First-principles data

Q: What does r2SCAN+rVV10 give for the reaction Al-O + H2O → Al-OH + H-O of one molecule with one Al-O bond in glassy HfAl₂O₅ (scission of one typical 1.75 Å bond, first shell of attacked Al: 4 O, of departing O: 1 Al + 2 Hf, O-centered angles involving this bond 96° and 126°) (remark: this method missed its lab check on reaction energies; a learned potential made the glass; other bonds change too; the search is unsure in glasses with a metal; the attacked bond doesn't fully break; includes a lasting rearrangement of the glass)?
A: The reaction energy relative to the gas-phase molecule and the pristine glass (negative = exothermic) is 0.32 eV.

Task: estimate the transition-state theory on optB88-vdW//r2SCAN+rVV10 result for the reaction Hf(NMe2)4 → Hf(NMe2)3* + NMe2* (Hf(NMe2)4 = tetrakis(dimethylamido)hafnium) on amorphous MoO₃ with 4.1 × 10¹⁴ OH/cm² (model of Mo native oxide) (supercell area 1.46 nm², p_gas = 10 Pa) (remark: r2SCAN+rVV10 missed its lab check on sticking probabilities; a structure isn't fully relaxed; an electron probably moves on adsorption; crowded by its periodic images; from a constrained structure, not a true saddle; its electronic state is in doubt; one patch of a glass that a learned potential made; with estimated vibrations).
Answer: log10 of the net turnover frequency in s⁻¹ at 150 °C, neglecting competing reactions 2.1, log10 of the net turnover frequency in s⁻¹ at 250 °C, neglecting competing reactions 3.8, log10 of the net turnover frequency in s⁻¹ at 350 °C, neglecting competing reactions 4.0 and log10 of the net turnover frequency in s⁻¹ at 450 °C, neglecting competing reactions 4.0

Task: estimate the ωB97X-D3(BJ) result for the reactant complex of the gas-phase reaction C6H5NH2 + Si(OH)3(Si(OH)3) → SiH(OH)3 + Si(OH)3(NHC6H5) (singlet; second reactant: a molecular model of an oxygen vacancy, which is an Si-Si bond; surface modeled: silica).
Answer: r(Si–N) for the bond made in the reaction 3.65 Å and MBO(Si–N) for the bond formed during the reaction 0.00

Q: What does scalar-relativistic r2SCAN give for a single gas-phase pair of neutral Li and Sb atoms (lowest electronic state found, interaction energy divided by the bare nuclear Coulomb repulsion) (remark: not checked against measurements)?
A: The Coulomb screening function at an internuclear distance of 0.8 Å is 0.0304, the Coulomb screening function at an internuclear distance of 0.9 Å is 0.0217, the Coulomb screening function at an internuclear distance of 1 Å is 0.0158, the Coulomb screening function at an internuclear distance of 1.1 Å is 0.0117, the Coulomb screening function at an internuclear distance of 1.2 Å is 0.00883 and the Coulomb screening function at an internuclear distance of 1.3 Å is 0.00676.

Q: What does scalar-relativistic r2SCAN give for a single gas-phase pair of neutral Cu and Pb atoms (head-on impact, CM-frame energies, lowest electronic state obtained) (remark: not checked against measurements)?
A: The distance of closest approach at 1000 eV is 0.672 Å and the distance of closest approach at 3000 eV is 0.4952 Å.

Task: estimate the r2SCAN result for an added Rh atom in a-HfO₂ (charge state +2, averaged over the lowest-energy site in each cell) (remark: this method missed its lab check; a learned potential made the glass).
Answer: shortest interatomic distance from Rh 2.00 Å

Task: estimate the RPBE//r2SCAN+rVV10 result for F-exchanged β-Si₃N₄(0001) (initially 6.0 NH₂ and 6.0 NH per nm², 2.0 NH₂ per nm² replaced by F) (A = 1.50 nm² per surface cell).
Answer: vacuum level offset between the modified and unmodified surfaces (modified minus unmodified), referenced to the bulk-like region of the slab 0.54 eV

Q: What does PBEsol give for HfO₂ (polar orthorhombic Pca2₁) doped with Sc on 18.8% of the cation sublattice and charge-balanced by vacancies on 4.69% of O sites (fully relaxed, one Hf₂₆Sc₆O₆₁ special quasirandom structure (SQS), single-domain, x_1 along the long axis and x_3 along P, with P referenced to fluorite) (remark: not checked against measurements; the polar phase is strongly distorted; a more distorted form of the stress-free polar phase is lower; functionals disagree widely)?
A: The stress-form piezoelectric constant (e33) is 0.54 C/m2.

Task: estimate the optB86b-vdW result for an α-In₂Se₃ homobilayer in the AcBbA BcCaB configuration with both tetrahedrally coordinated sides at the interface (with -4% biaxial strain applied, stacking notation starts at the bottom, capitals mark anions) (remark: not checked against measurements; a layer's own planes slip at some shifts, so it may keep its form only by symmetry).
Answer: valence band edge referenced to the upper vacuum level -6.132 eV and CBM energy referenced to the top-surface vacuum level -5.689 eV

Task: estimate the HSE06 on r2SCAN geometries result for a Ga atom (bonded to 4 O; 2.95 Å from the defect) at an O vacancy holding two H (charge 0; as two H on metals; the missing O was bonded to 2 Ga and 1 Zn; nearest metals Ga at 1.7 Å, Zn at 1.9 Å, Ga at 2.9 Å, Zn at 3.4 Å and Zn at 3.6 Å) in amorphous Ga-Zn-O with Ga:Zn = 1:5 (remark: such values missed their lab check; a learned potential made the glass; includes a lasting rearrangement of the glass; the sign means little, as η is near 1).
Answer: ⁷¹Ga quadrupolar coupling constant C_Q 15.6 MHz

Task: estimate the transition-state theory on r2SCAN+rVV10 (no better than guessing on published processes) result for the initial uptake of tetrakis(tert-butoxo)hafnium after the inhibitor (dimethylamino)trimethylsilane (100 Pa; a layer with a one-molecule gap in each cell wherever it stays) on clean copper (111) versus OH-terminated amorphous SiO₂ (4.1 OH/nm²) (precursor partial pressure 10 Pa) (remark: this method missed its lab check on sticking probabilities; first steps on ideal surfaces, not a film's selectivity; one patch of a glass that a learned potential made; the slab has a lower form; this approach missed its lab check on selectivity; uptake on SiO2 may be too high).
Answer: log10 of the uptake selectivity for Cu(111) over SiO₂ (ratio of rates) at 150 °C 6.8 and log10 of the uptake selectivity for Cu(111) over SiO₂ (ratio of rates) at 250 °C 6.5

Q: What does B2GP-PLYP-D3(BJ)//ωB97X-D3(BJ) give for the gas-phase dissociation Ru(MeCp)2 → Ru(MeCp) + MeCp (remark: not checked against measurements)?
A: The energy required to break the bond at T = 0 K is 6.29 eV.